Simulation summary

When monoclinic Ag₂Pd₈Fe (C2/m) is calculated with r2SCAN meta-GGA, the average QTAIM atomic volume of Fe is 10.7 Å^3, the average QTAIM atomic volume of Pd is 15.7 Å^3 and the average QTAIM atomic volume of Ag is 15.2 Å^3.
When Ba8NiPdAu2 (P2/m) is calculated with r2SCAN meta-GGA, the principal component of the electric field gradient at the nickel site is -1.22 ×10²¹ V/m², the electric field gradient asymmetry η at the nickel nucleus is 0.01, the Ni NQCC (absolute value) is 4.77 MHz, the highest Ni NQR frequency is 2.38 MHz, the principal component of the electric field gradient at the palladium site is -2.88 ×10²¹ V/m² and the electric field gradient asymmetry η at the palladium nucleus is 0.61.
We ran r²SCAN shifted to the HSE06 gap + spin-orbit coupling on orthorhombic BiLaSe₃ (Cmcm) and found that its real part of the refractive index for E ∥ a at 589 nm is 4.52, its refractive index n_b at 589 nm is 4.70 and its n_c(589 nm) is 3.75.
We ran r2SCAN meta-GGA on Sc2SnP (R-3m) and found that its V/N is 21.7 Å³/atom.
When orthorhombic Cu₂Pt₂La₃Ge₄ (Immm) is calculated with r2SCAN meta-GGA, the 5d-projected electron count per La site in the occupied bands is 2.2, the DOS-weighted average of E − E_F over occupied La 5d states is -2.35 eV, the 4f-projected electron count per La site in the occupied bands is 0.2, the DOS-weighted average of E − E_F over occupied La 4f states is -1.96 eV, the 5d-projected electron count per Pt site in the occupied bands is 8.9 and the DOS-weighted average of E − E_F over occupied Pt 5d states is -3.74 eV.
When monoclinic CuLaSeS (P2₁/c) is calculated with r2SCAN meta-GGA, the 5d-projected electron count per La site in the occupied bands is 1.8, the 4f-projected electron count per La site in the occupied bands is 0.2, the centroid of the occupied La 4f PDOS (E_VBM = 0) is -2.00 eV, the 3d-projected electron count per Cu site in the occupied bands is 9.7, the centroid of the occupied Cu 3d PDOS (E_VBM = 0) is -2.09 eV and the 4p-projected electron count per Se site in the occupied bands is 4.8.
We ran r2SCAN meta-GGA on orthorhombic Ga₅Ag₂Ba (Immm) and found that its ρλ product along the least favorable axis is 18.1 ×10⁻¹⁶ Ω m².
When orthorhombic CrSr₃P₃ (Cmce) is calculated with r²SCAN+rVV10 shifted to the HSE06 gap, the calculated absorption onset energy minus bandgap is 0.19 eV, the optical absorption edge at 10 μm⁻¹ (direct transitions only) is 0.82 eV, the α at 589 nm (direct transitions only) is 10 per μm and the ideal solar cell efficiency for a 0.5 μm thick absorber with direct absorption only is 15.0 %.